Computed values

According to SG4, As4 Ca1 Mg5(112̄0) surface (space group P3̄m1, no. 164) (4.3 Å thin film) has a theoretical band gap Eg of 1.21 eV. According to LDA (VWN), Si6 V1 W2(001) surface (space group C222, no. 21) (19.3 Å thin film) (remark: doubtful: it includes the strain energy of another functional's geometry) has a specific surface energy of 2.47 J/m^2. According to r2SCAN+SOC, I5 Na4 Tl1 (space group Immm, no. 71) has a hole effective mass (harmonic mean over directions) of 0.735 m0. According to DFT-r2SCAN, the (100) facet of iridium monoboride (IrB) (space group Cmcm, no. 63) (10.1 Å thin film) has a mean NN distance of 2.076 Å, a film thickness measured between the outermost atomic centers of 7.852 Å and a minimum nearest-neighbour distance of 2.053 Å. According to AM05, substitutional Y on the Cr site in C40 chromium disilicide (space group P6₂22, no. 180) (substitution level 1/9) (remark: doubtful: the moment doesn't fit the electron count, so bands are partly filled on this k-mesh) has a total magnetic moment per cell of 0.689 Bohr magnetons and a maximum local spin moment of 0.130 Bohr magnetons. According to DFT-r2SCAN, neutral O in an interstitial position in Mg1 Sc1 Zr1 (space group P4/nmm, no. 129) (24 atoms per supercell) has a largest displacement magnitude among host-lattice atoms of 0.043 Å. According to PET-OMAD-S (machine-learned potential), Ge3 Ti4 W1(101) surface (space group I4/mcm, no. 140) (11.3 Å thin film) has a specific surface energy of 1.98 J/m^2. According to SCAN, Ge4 N3 P5 (space group R3, no. 146) (remark: doubtful: it includes the strain energy of another functional's geometry) has a formation energy referenced to the Pa3̄ phases of GeN₂ and GeP₂ of 157.8 meV/atom. At the DFT-r2SCAN level, Lu3 O4 S3 Y1 (space group Amm2, no. 38) shows a volume per atom of 16.2 A^3/atom. At the DFT-HSE06 level, Au substituting for Cu in stannite Cu2HgSnSe4 (space group I-42m) (1 in 8) shows a theoretical max. energy gap near EF of 0.244 eV and a theoretical electronic gap between occupied and empty levels of 0.244 eV. When undoped Cu2HgSnSe4 (stannite, I-42m) is measured, the band gap is 0.17 eV (300 K, direct). At the DFT-r2SCAN level, substitutional Cl on the Te site (site 3 of 3) in Ag2 Al1 Te3 (space group Cc, no. 9) (substitution level 1/18) shows a substitution energy E_sub of -1.47 eV. At the DFT-HSE06 level, the (110) surface of W2MoGe2Si4 (space group I4mm) (9.1 Å film) shows an E_vac − EF of 4.25 eV. At the DFT-r2SCAN level, Sc3Ru2Cu (space group P4/mmm) shows a unit-cell edge length a of 3.237 Å and a unit cell dimension c of 9.470 Å. At the DFT-PBEsol level, Ba1 Gd2 O5 Pd1(101) surface (space group P4/mbm, no. 127) (4.4 Å thin film) shows a VBM depth below vacuum of 3.89 eV. According to HSEsol, Fe2 Ni1 Pt1(100) surface (space group I4̄m2, no. 119) (7.3 Å thin film) (remark: doubtful: it includes the strain energy of another functional's geometry) has a specific surface energy of 2.25 J/m^2. At the DFT-PBEsol level, Li1 Se2 Tb1(112̄0) surface (space group R3̄m, no. 166) (4.0 Å thin film) shows a specific surface energy of 0.70 J/m^2.